DFT results

When a (100)-oriented Ba₂YInSe₅ surface (Cmc2₁, no. 36) (half a plane of Ba₂YInSe₅ termination above Ba₂YInSe₅) is calculated with r2SCAN+rVV10, the calculated gap at face is 1.31 eV.